r²SCAN run on HfZrP in Pnma, No. 62 finished: density = 9.03 g/cm3, energy relative to competing phases = 12 meV atom⁻¹, cohesive energy = 6.29 eV/atom, electronic density of states at the Fermi level N(EF) = 0.59 per eV per atom
r²SCAN run on Sc₂PdCu₂ in I4/mmm, No. 139 finished: density = 6.68 g/cm3, energy relative to competing phases = 12 meV atom⁻¹, cohesive energy = 4.49 eV/atom, electronic density of states at the Fermi level N(EF) = 0.40 per eV per atom
r²SCAN run on Fe5Sn in P-3m1 finished: density = 8.38 g/cm3, energy relative to competing phases = 49 meV atom⁻¹, cohesive energy = 4.38 eV/atom, electronic density of states at the Fermi level N(EF) = 0.56 per eV per atom
r2SCAN+rVV10 run on HfS₃ in P2₁/m, No. 11 finished: density = 5.58 g/cm3, energy relative to competing phases = -39 meV atom⁻¹, cohesive energy = 5.37 eV/atom [experiment: density 5.7 g/cm³]
r²SCAN run on ZrIn in P4/mmm, No. 123 finished: density = 7.79 g/cm3, energy relative to competing phases = -34 meV atom⁻¹, cohesive energy = 4.47 eV/atom, electronic density of states at the Fermi level N(EF) = 0.58 per eV per atom
r²SCAN run on Pd₄GeSb in Pnma, No. 62 finished: density = 10.51 g/cm3, energy relative to competing phases = 13 meV atom⁻¹, cohesive energy = 4.28 eV/atom, electronic density of states at the Fermi level N(EF) = 0.31 per eV per atom
LDA run on Ca2La3N4 in C2/m finished: density = 5.42 g/cm3, energy relative to competing phases = 26 meV atom⁻¹, electronic density of states at the Fermi level N(EF) = 0.35 per eV per atom
r2SCAN+rVV10 run on Cs2In7Sb in P-4m2 finished: density = 6.13 g/cm3, energy relative to competing phases = 41 meV atom⁻¹, cohesive energy = 2.54 eV/atom, electronic density of states at the Fermi level N(EF) = 0.42 per eV per atom
r²SCAN run on La3Cu3Sb4 in I-43d finished: density = 7.52 g/cm3, energy relative to competing phases = -5 meV atom⁻¹, cohesive energy = 4.32 eV/atom
r2SCAN+rVV10 run on Hf₅Al₂C₃ in R3̄m, No. 166 finished: density = 10.41 g/cm3, energy relative to competing phases = 13 meV atom⁻¹, cohesive energy = 7.30 eV/atom, electronic density of states at the Fermi level N(EF) = 0.24 per eV per atom
r²SCAN run on Ti₃NbIr₂ in Cmmm, No. 65 finished: density = 11.19 g/cm3, energy relative to competing phases = 0 meV atom⁻¹, cohesive energy = 6.53 eV/atom, electronic density of states at the Fermi level N(EF) = 0.46 per eV per atom
r²SCAN run on BaPd₃Sn in Imma, No. 74 finished: density = 7.94 g/cm3, energy relative to competing phases = 35 meV atom⁻¹, cohesive energy = 4.15 eV/atom, electronic density of states at the Fermi level N(EF) = 0.43 per eV per atom
r²SCAN run on Sc₂Ni₃P₄ in P4̄m2, No. 115 finished: density = 5.18 g/cm3, energy relative to competing phases = 11 meV atom⁻¹, cohesive energy = 4.99 eV/atom, electronic density of states at the Fermi level N(EF) = 0.31 per eV per atom
r²SCAN run on CuFeCr₄Se₈ in F4̄3m, No. 216 finished: density = 5.59 g/cm3, energy relative to competing phases = -13 meV atom⁻¹, cohesive energy = 3.78 eV/atom
r²SCAN run on rock-salt ThC in Fm3̄m, No. 225 finished: density = 10.51 g/cm3, energy relative to competing phases = -2 meV atom⁻¹, cohesive energy = 7.19 eV/atom, electronic density of states at the Fermi level N(EF) = 0.40 per eV per atom [experiment: density 10.67 g/cm³ (cubic, theoretical), cohesive energy 7.35 eV per atom (cubic, atomization energy from thermochemical data at 298 K)]
r²SCAN run on LaHfPd₆ in P4/mmm, No. 123 finished: density = 11.59 g/cm3, energy relative to competing phases = 5 meV atom⁻¹, cohesive energy = 5.21 eV/atom, electronic density of states at the Fermi level N(EF) = 0.19 per eV per atom
r2SCAN+rVV10 run on Sr₈PdN₄ in R3̄m, No. 166 finished: density = 4.00 g/cm3, energy relative to competing phases = 29 meV atom⁻¹, cohesive energy = 3.70 eV/atom, electronic density of states at the Fermi level N(EF) = 0.25 per eV per atom
r2SCAN+rVV10 run on Y₅SnSe₄ in I4/m, No. 87 finished: density = 5.84 g/cm3, energy relative to competing phases = 2 meV atom⁻¹, cohesive energy = 5.43 eV/atom, electronic density of states at the Fermi level N(EF) = 0.39 per eV per atom
r2SCAN+rVV10 run on K₂Pd₂Sn in Immm, No. 71 finished: density = 5.07 g/cm3, energy relative to competing phases = 118 meV atom⁻¹, cohesive energy = 3.06 eV/atom, electronic density of states at the Fermi level N(EF) = 0.50 per eV per atom
r²SCAN run on Sc₅Ni₂ in C2/c, No. 15 finished: density = 4.03 g/cm3, energy relative to competing phases = 10 meV atom⁻¹, cohesive energy = 4.48 eV/atom, electronic density of states at the Fermi level N(EF) = 1.21 per eV per atom
r²SCAN run on Mg₄HgSe₅ in R3m, No. 160 finished: density = 4.27 g/cm3, energy relative to competing phases = 12 meV atom⁻¹, cohesive energy = 3.21 eV/atom
r2SCAN+rVV10 run on Th₃N₄ in R3̄m, No. 166 finished: density = 10.60 g/cm3, energy relative to competing phases = -227 meV atom⁻¹, cohesive energy = 7.36 eV/atom [experiment: density 10.54 g/cm³ (Al4C3 type, 298 K, X-ray density, X-ray powder diffraction)]
r²SCAN run on Zr₂Zn in I4/mmm, No. 139 finished: density = 6.72 g/cm3, energy relative to competing phases = 18 meV atom⁻¹, cohesive energy = 4.48 eV/atom, electronic density of states at the Fermi level N(EF) = 0.94 per eV per atom
r²SCAN run on Ba₂PdSn₆ in P3̄m1, No. 164 finished: density = 6.91 g/cm3, energy relative to competing phases = 51 meV atom⁻¹, cohesive energy = 3.64 eV/atom, electronic density of states at the Fermi level N(EF) = 0.36 per eV per atom
r2SCAN+U run on Mg₃VO₄ in P2/c, No. 13 finished: density = 4.11 g/cm3, energy relative to competing phases = 4 meV atom⁻¹
r²SCAN run on TlBa5I4 in I4/m finished: density = 5.16 g/cm3, energy relative to competing phases = -9 meV atom⁻¹, cohesive energy = 3.15 eV/atom, electronic density of states at the Fermi level N(EF) = 0.33 per eV per atom
rev-vdW-DF2 run on Pr5Bi4Te in I4/m finished: density = 8.12 g/cm3, energy relative to competing phases = 0 meV atom⁻¹, electronic density of states at the Fermi level N(EF) = 0.26 per eV per atom
r²SCAN run on monoclinic Nb6C5 in C2/m finished: density = 7.62 g/cm3, energy relative to competing phases = -66 meV atom⁻¹, cohesive energy = 7.66 eV/atom, electronic density of states at the Fermi level N(EF) = 0.36 per eV per atom
r²SCAN run on Li2SnSiS4 in I-42m finished: density = 3.01 g/cm3, energy relative to competing phases = 31 meV atom⁻¹, cohesive energy = 3.86 eV/atom
r2SCAN+rVV10 run on Na₃SbO₄ in P2/c, No. 13 finished: density = 4.42 g/cm3, energy relative to competing phases = -104 meV atom⁻¹, cohesive energy = 4.07 eV/atom
r2SCAN+rVV10 run on YPS in Pnma, No. 62 finished: density = 4.25 g/cm3, energy relative to competing phases = -61 meV atom⁻¹, cohesive energy = 5.50 eV/atom
r2SCAN+rVV10 run on Th2Se5 in Pbcn finished: density = 8.35 g/cm3, energy relative to competing phases = -31 meV atom⁻¹, cohesive energy = 5.54 eV/atom [experiment: Th2Se5 (tetragonal, P42/nmc): density 8.34 g/cm³ (calculated from X-ray cell)]